First-principles data

Ta-V compound Ta₅V in #65, +2.25% (010) biaxial strain, out-of-plane dimension fixed / SevenNet-l3i5 (machine-learned potential) / E_strain 21.99 meV/atom / average in-plane stress (tensile positive) 8.476 GPa
V4SiS8 in F-43m / PBEsol / lowest optical-branch frequency at the BZ center (negative for an imaginary mode) -62.49 cm⁻¹